{"compound": "La11In9Al4", "space_group": "Cmmm", "method": "DFT (r2SCAN)", "heat of formation [eV atom⁻¹]": -0.57}
{"compound": "FrK2CrO4", "space_group": "I-42m", "method": "r2SCAN+U", "heat of formation [eV atom⁻¹]": -1.94}
{"compound": "C15H10Br2ClHgN3O", "space_group": "P-1", "method": "r2SCAN+rVV10", "heat of formation [eV atom⁻¹]": -0.10}
{"compound": "ZrTiNi4", "space_group": "F-43m", "method": "DFT (r2SCAN)", "heat of formation [eV atom⁻¹]": -0.37}